Task: estimate the r2SCAN+rVV10 result for NaGdTe2 (R-3m).
Answer: average volume per atom 31.6 Å³ per atom

Task: estimate the r2SCAN meta-GGA result for Heusler Ni2CuSb.
Answer: average volume per atom 13.0 Å³ per atom

Q: What does r2SCAN+rVV10 give for KNpSn2Cl8 (P-1)?
A: The average volume per atom is 30.6 Å³ per atom.

Task: estimate the r2SCAN meta-GGA result for TaCu5 (P4/mmm).
Answer: average volume per atom 12.6 Å³ per atom

Task: estimate the r2SCAN meta-GGA result for Hf2FeIr9 (P4/mmm).
Answer: average volume per atom 14.8 Å³ per atom

Q: What does r2SCAN+rVV10 give for vacancy-ordered double perovskite Rb2HfCl6 (Fm-3m)?
A: The average volume per atom is 28.0 Å³ per atom.

Q: What does r2SCAN meta-GGA give for Y3Ni8Pt (R3m)?
A: The average volume per atom is 14.3 Å³ per atom.

Q: What does r2SCAN+rVV10 give for C30H28N4 (P-1)?
A: The average volume per atom is 9.1 Å³ per atom.